Computed values

GaAlAs2 (space group P3m1), -2% biaxial strain in the (0001) plane; AM05; softest optical mode frequency at q = 0 (negative if unstable) 60.76 cm⁻¹
ordered W0.5Mo0.5SSe (space group P3m1); GFN1-xTB (tight binding); softest optical mode frequency at q = 0 (negative if unstable) 21.65 cm⁻¹
ordered PdIn1.5Al0.5 (space group Cmmm); PET-OMat-S (machine-learned potential); softest optical mode frequency at q = 0 (negative if unstable) 50.37 cm⁻¹
trigonal BaSi2 (space group P-3m1), -1.5% biaxial strain in the (0001) plane; revPBE; softest optical mode frequency at q = 0 (negative if unstable) 131.1 cm⁻¹
Zn4InAlO7 (space group P63/mmc); SevenNet-l3i5 (machine-learned potential); softest optical mode frequency at q = 0 (negative if unstable) 26.52 cm⁻¹
ordered Hg0.5Zn0.5S (space group P63mc), +1.6% uniaxial strain along [11-20]; Stillinger-Weber (force field); softest optical mode frequency at q = 0 (negative if unstable) 39.14 cm⁻¹
Hf4C3Si (space group P63/mmc); PET-MAD-S 1.6 (machine-learned potential); softest optical mode frequency at q = 0 (negative if unstable) 38.33 cm⁻¹
AgAl3 (space group P4/mmm); EAM (force field); softest optical mode frequency at q = 0 (negative if unstable) 95.29 cm⁻¹
ordered ZnS0.5Se0.5 (space group P3m1), -2.4% biaxial strain in the (0001) plane; PBEsol; softest optical mode frequency at q = 0 (negative if unstable) 33.93 cm⁻¹; relative permittivity εr (electronic contribution, averaged over directions) 6.722; long-wavelength index of refraction (isotropic average) 2.593
ScInAl2O6 (space group R3); SevenNet-l3i5 (machine-learned potential); softest optical mode frequency at q = 0 (negative if unstable) 167.5 cm⁻¹
KAlSn2O6 (space group P4/mmm); MACE-MPA-0 (machine-learned potential); softest optical mode frequency at q = 0 (negative if unstable) -350.8 cm⁻¹
ordered Mg0.5Zn0.5O (space group I-42d), +1% biaxial strain in the (100) plane, other dimensions held; PBEsol; softest optical mode frequency at q = 0 (negative if unstable) 148.2 cm⁻¹; relative permittivity εr (electronic contribution, averaged over directions) 3.796; long-wavelength index of refraction (isotropic average) 1.948
Hg3Zn5Te8 (space group P3m1); Stillinger-Weber (force field); softest optical mode frequency at q = 0 (negative if unstable) 16.34 cm⁻¹
matlockite-type BiOCl, at 4 GPa; PBE+D3(BJ); softest optical mode frequency at q = 0 (negative if unstable) 75.79 cm⁻¹
fluorite-type LaH2 (space group Fm-3m), +1.5% uniaxial strain along [001], other dimensions held; PBE; softest optical mode frequency at q = 0 (negative if unstable) 769.3 cm⁻¹
PbSnSSe (space group R3m); PET-OMAD-S (machine-learned potential); softest optical mode frequency at q = 0 (negative if unstable) 39.94 cm⁻¹
FeNbO4 (space group Cmmm); PET-OMat-S (machine-learned potential) (remark: not the ground state); softest optical mode frequency at q = 0 (negative if unstable) -101.7 cm⁻¹
Ca2AlTaO6 (space group P4/mmm); MACE-MPA-0 (machine-learned potential); softest optical mode frequency at q = 0 (negative if unstable) 14.11 cm⁻¹
K4GaTaCl12 (space group R-3m); PET-MAD-S 1.6 (machine-learned potential); softest optical mode frequency at q = 0 (negative if unstable) -45.84 cm⁻¹
WTa5N6 (space group C2/m); MACE-MPA-0 (machine-learned potential); softest optical mode frequency at q = 0 (negative if unstable) 87.18 cm⁻¹
wurtzite AlN (space group P63mc), -1% uniaxial strain along [0001]; PBE+D2; softest optical mode frequency at q = 0 (negative if unstable) 228.3 cm⁻¹
ordered In0.5Ga0.5N (space group P-4m2), +1% biaxial strain in the (001) plane; PET-OMAD-S (machine-learned potential); softest optical mode frequency at q = 0 (negative if unstable) 144.2 cm⁻¹
hexagonal Y2O2S; PBE; softest optical mode frequency at q = 0 (negative if unstable) 135.1 cm⁻¹; relative permittivity εr (electronic contribution, averaged over directions) 5.109; long-wavelength index of refraction (isotropic average) 2.260; refractive index difference ne − no -0.013; vs experimental value: refractive index 2.15
Ni3ZnO4 (space group Pm-3n); SevenNet-0 (machine-learned potential); softest optical mode frequency at q = 0 (negative if unstable) -369.9 cm⁻¹
wurtzite HgTe (space group P63mc); r2SCAN; softest optical mode frequency at q = 0 (negative if unstable) 17.06 cm⁻¹
PtAl2 (space group I4/mmm), -1% biaxial strain in the (001) plane; EAM (force field); softest optical mode frequency at q = 0 (negative if unstable) 165.3 cm⁻¹
In3Li5O4 (space group C2/m); SevenNet-0 (machine-learned potential); softest optical mode frequency at q = 0 (negative if unstable) -175.2 cm⁻¹
ordered Si0.5Ge0.25Sn0.25 (space group P-4m2), -2% uniaxial strain along [001]; MACE-MPA-0 (machine-learned potential); softest optical mode frequency at q = 0 (negative if unstable) 88.13 cm⁻¹
Al5NP2As2 (space group R3m); PET-MAD-S 1.6 (machine-learned potential); softest optical mode frequency at q = 0 (negative if unstable) 63.19 cm⁻¹
PdAu (space group R-3m), +2.4% biaxial strain in the (0001) plane, other dimensions held; PBE; softest optical mode frequency at q = 0 (negative if unstable) 77.27 cm⁻¹
Th5Sb3 (space group P63/mcm); PBEsol; softest optical mode frequency at q = 0 (negative if unstable) 36.47 cm⁻¹
rock-salt ZrN (space group Fm-3m), -1.5% biaxial strain in the (001) plane; PBE; softest optical mode frequency at q = 0 (negative if unstable) 462.5 cm⁻¹